Computed values

film of Pm-3m SrTl (100) on R3m GeTe (11-20)
functional: r²SCAN+rVV10
remark: this method failed a lab check: work of separation
work of separation: 1.69 J/m²